Calculated properties

We ran harmonic transition-state theory on rev-vdW-DF2 on the reaction Al(iPr-amd)(CH3)2* → Al(iPr-amd)(CH3)* + CH3* on Al-terminated θ-CuAl2(001) (iPr-amd: N,N'-diisopropylacetamidinate) (remark: this method missed its lab check on barriers; the barrier may be too low, as DFT didn't follow the whole path) and found that its base-10 logarithm of the reactive sticking coefficient at 300 °C is -2.7.

When an O atom (bonded to 3 Zr at 2.04 to 2.21 Å; 2.0 Å from the defect's centre; 1.0 Å into the amorphous ZrO2 from the interface) at an O vacancy (charge +1; spin moment 1 μB; 1.8 Å into the amorphous ZrO2 from the interface) in a stack of a-ZrO2-coated a-Al2O3 is calculated with PBEsol ΔSCF on HSE06 geometries (remark: atoms' shifts narrowly missed their lab check; one small model of the interface; the mean of any spin-split line), the O 1s core-level shift (CLS) referenced to the same atom in the defect-free cell is 0.43 eV.